Calculated properties

DFT (r2SCAN) predicts that a Zn atom (bonded to 4 O; 3.75 Å from the defect) at interstitial H (charge -1; as H on metal; nearest metals Zn at 1.8 Å, Zn at 1.8 Å, Zn at 2.6 Å, Zn at 2.8 Å and Zn at 2.8 Å) in amorphous Ga-Zn oxide (Ga:Zn = 1:5) (remark: such values missed their lab check; a learned potential made the glass; usually not the lowest form at this charge) has a QCC C_Q for Zn-67 of -19.2 MHz and an electric field gradient asymmetry parameter of 0.79.
ωB97X-D3(BJ) gives the transition state of the gas-phase protolysis Pt(MeCp)(CH3)2(NH2) + NH3 → Pt(MeCp)(CH3)(NH2)2 + CH4 (on the singlet surface) an abs(ν_imag) of 1422 cm^-1, a Pt–H bond length (additional bond between the reactants) of 1.93 Å, a Mayer bond order of the additional Pt–H bond between the two reactants of 0.12 and a total Hirshfeld charge of the reactant 1 fragment of 0.07 e.
r2SCAN-D4//ωB97X-D3(BJ) gives the gas-phase dissociation P(NEtMe)2(OH) → P(NEtMe)(OH) + NEtMe (remark: not checked against measurements) a dissociation energy at 0 K of 2.71 eV.
HSE06-D3(BJ)//r2SCAN+rVV10 gives the etch step (*O)2SiF2 + CF3(g) → (*O)SiF2• + *OCF3 (CF3• breaking the Si-O back bond, from the O side) on amorphous SiO2 with a surface F coverage of 4.1 nm⁻² (initial bond lengths of one Si at the site: Si–F 1.56, 1.58 Å and Si–O 1.60, 1.61 Å, 1.61 Å bond cleaved, 1.45 nm² cell) (remark: one edge is a state of the slab's back; one patch of a glass that a learned potential made; one site of one small amorphous model; the surface is metastable, as it has a lower form) a theoretical thin-slab bandgap (before the etch step, surface states included) of 7.63 eV, a vacuum-referenced highest occupied eigenvalue of the slab prior to the step of -9.82 eV, a LUMO level of the slab before the etch step (E_vac = 0) of -2.19 eV, a theoretical HOMO–LUMO gap of the thin slab at the transition state, including surface states of 2.63 eV and a theoretical HOMO–LUMO gap of the thin slab with the reaction products adsorbed, including surface states of 3.30 eV.
DFT (PBEsol) gives a 3-atom iron cluster on the bare (110) surface of rutile TiO2 (lowest total energy among the structures sampled, no cluster-surface reaction) (remark: the same calculation in r2SCAN+rVV10 missed its lab check; depends on the slab's thickness) a −E_form per atom of the adsorbed cluster, relative to isolated adatoms (positive = stable) of 0.33 eV, an energy to remove one atom from the cluster as an isolated adatom of 0.88 eV, a formation energy per atom relative to the bulk metal of 1.97 eV and an Eb = (E_slab + n E_atom − E_cluster/slab)/n of 3.69 eV.
DFT (r2SCAN) gives amorphous Ti42Si8N50 (remark: not checked against measurements; a learned potential made the glass) a mean number of N neighbors of a Si atom (within 2.2 Å) of 2.9.
r2SCAN molecular dynamics gives the recoil ejection of H from the surface of molybdenum (110) (clean starting surface, added hydrogen coverage 21.5 nm⁻²) (PKA: outermost H with 2 H–Mo bonds to the surface, E_PKA = 2.728 eV, direction: outward normal, cell: 0.84 nm², temperature: 0 K, one trajectory) a spin moment inside the atomic spheres of the hydrogen at 2.45 fs of 0.00 μB, a spin moment inside the atomic spheres of the hydrogen at 5.54 fs of 0.00 μB, a spin moment inside the atomic spheres of the hydrogen at 10.3 fs of 0.31 μB, a spin moment inside the atomic spheres of the hydrogen at 17.54 fs of 0.36 μB and a spin moment inside the atomic spheres of the hydrogen at 25.28 fs of 0.38 μB.
DFT (r2SCAN) predicts that O_i migration in tantalum disilicide (P6_222, no. 180) (O surrounded by 2 Si and 1 Ta at the rate-determining saddle point for three-dimensional diffusion) has an O Bader charge of -1.69 e and an O Bader volume of 9.3 Å³.
RPBE on rescaled r2SCAN geometries predicts that a free-standing 4.02 nm thick (0001) film of rhenium (P6_3/mmc, no. 194) (number of atomic layers N = 18) (remark: this method missed its lab check on elements' work functions) has a Φ of 4.74 eV.
r2SCAN+rVV10 predicts that the reaction O-Si(OEt)3* + H2O → O-Si(OH)(OEt)2* + EtOH (co-reactant's ligand exchange; following O-H* + Si(OEt)4 → O-Si(OEt)3* + EtOH; the grafted Si is bonded to one O of the surface) on hydroxylated α-Al2O3(0001), with 15.3 bridging OH per nm² (1.37 nm² cell) has a post-reaction bond distance R(Si-O) of the newly formed bond of 1.62 Å and a post-reaction bond distance R(H-O) of the newly formed bond of 0.98 Å.
LC-ωPBE-D3(BJ)/SMD//B3LYP-D4 gives the aqueous-phase H2O + SiH3-SiH3 step cleaving the Si-Si bond (cluster representation of silicon) (no extra explicit waters, [etchant] = 1 mol/L, direct path with no adduct formed) (remark: this method missed its lab check; the change with temperature is unreliable) a common logarithm of the transition-state theory (TST) rate per bond per second in pure water at 80 °C of -16.1 and a common logarithm of the transition-state theory (TST) rate per bond per second in pure water at 160 °C of -11.5.
RPBE gives OH on θ = 0.25 ML O (fcc hollows, 2×2) on Pt(111) (not dissociated, surface concentration 0.94E14 cm-2) a minimum O-Pt distance between adsorbate O and surface Pt of 2.00 Å.